Simulation summary

crystal, space group, system, functional, remark, result
Mg2PbGeBi4, No. 82, -, HSE06 hybrid DFT, -, formation energy 0.03 eV/atom
ruthenium dioxide, No. 205, -, r2SCAN meta-GGA, -, lowest optical phonon at the zone centre (negative if imaginary) 214.9 cm⁻¹
CrAu2O2, No. 164, on the lattice of Ag2CrO2, MACE-MPA-0 (machine-learned potential), without LO-TO splitting, highest zone-center phonon 515 cm-1
HfNbTa2Ge2, Cmcm, at 5 GPa, r2SCAN meta-GGA, -, longest distance from Hf to its first shell of neighbours 2.744 Å; change in volume -2.664 %